Calculated properties

Formula; Symmetry; System; Theory; Remark; Result
Mg3CdO4; Pm-3m; -; GGA-PBE; without LO-TO splitting; ω_max(Γ) 552 cm⁻¹
orthorhombic perovskite BaTiO3; -; -1.2% (001) biaxial strain; rigid-ion Morse (force field); doubtful; "strain energy 4.118 meV per atom; mean in-plane stress σ∥ (positive = tensile) -4.367 GPa"
NbPtSi2; Pmmm; -; PET-OMAD-S (machine-learned potential); without LO-TO splitting; ω_max(Γ) 349 cm⁻¹
Ba2MnCdO4; P4/mmm; +2.4% biaxial strain in the (001) plane; GGA-PBEsol; -; "cell parameter a 3.945 Å; c 8.980 Å; mass density 6.013 g cm⁻³; mean nearest-neighbour (NN) spacing 2.214 Å; smallest first-neighbour distance of oxygen 1.912 Å; maximum distance from O to its first-shell neighbors 1.972 Å"
ordered Al0.375Ga0.625N; Pmm2, no. 25; -; optB88-vdW; -; directional harmonic mean hole mass ⟨1/mh*⟩⁻¹ 0.439 m_e
TaMoPt4Si6; Pm, no. 6; +1.6% strain along [001], no Poisson relaxation; GGA-PBE; -; "mean nearest-neighbour (NN) spacing 2.470 Å; smallest first-neighbour distance of tantalum 2.597 Å; maximum distance from Ta to its first-shell neighbors 3.004 Å"
Co2C; Pnnm, no. 58; -; DFT-LDA; -; electronic density of states near the Fermi level (within about 0.2 eV) 0.917 states/eV per atom
Li2Fe2PAs; P4mm; -; GGA-PBEsol; -; "cell parameter a 3.703 Å; c 5.985 Å; mass density 4.682 g cm⁻³; mean nearest-neighbour (NN) spacing 2.369 Å; smallest first-neighbour distance of phosphorus 2.196 Å; maximum distance from P to its first-shell neighbors 2.196 Å"